formula & case & method & remark & result \\
\hline
amorphous HfO2 with 6.7 OH per nm² & H2O adsorbed on a full inhibitor layer of 1-octanethiol (bound by OctSH + OH* → C8H17S* + H2O; 4.2 per nm²), 1.19 nm² cell, gas at 10 Pa & transition-state theory on HSE06-D3(BJ)//r2SCAN+rVV10 & r2SCAN+rVV10 missed its lab check on layers' densities and losses; one patch of a glass that a learned potential made & lg θ$_{eq}$ for molecular adsorption at 250 °C, with no reactions considered -3.2 \\
bare Ru(10-10) surface & MoO2Cl2 adsorbed on a full inhibitor layer of aniline (bound by aniline → C6H6N* + ½ H2; 3.3 per nm²), less one molecule per cell,, 10 Pa gas pressure, 0.92 nm² cell & transition-state theory on optB88-vdW//r2SCAN+rVV10 & not checked against measurements; its electronic state is in doubt; r2SCAN+rVV10's magnetism here may be an artefact; with estimated vibrations & lg θ$_{eq}$ for molecular adsorption at 400 °C, with no reactions considered 0.0 \\
pristine TiN(100) & Mo(CO)6 adsorbed on a full inhibitor layer of 1-octanethiol (bound by OctSH → C8H17S* + ½ H2; 5.6 per nm²), less one molecule per cell,, 10 Pa gas pressure, 1.78 nm² cell & transition-state theory on rev-vdW-DF2//r2SCAN+rVV10 & not checked against measurements; its electronic state is in doubt; the reference layer relaxed to a lower form; with estimated vibrations & lg θ$_{eq}$ for molecular adsorption at 250 °C, with no reactions considered -9.1 \\
bare W(110) & (cyclopentadienyl)tris(dimethylamido)hafnium adsorbed on a full inhibitor layer of (dimethylamino)dimethyl(octyl)silane (bound by SiMe2(nOct)(NMe2) → SiC11H26N* + CH3*; 1.3 per nm²), less one molecule per cell,, 1.48 nm² cell, gas at 10 Pa & transition-state theory on r2SCAN+rVV10 & not checked against measurements; the inhibitors move aside, over an unknown barrier; with estimated vibrations & lg θ$_{eq}$ for molecular adsorption at 250 °C, with no reactions considered 0.0 \\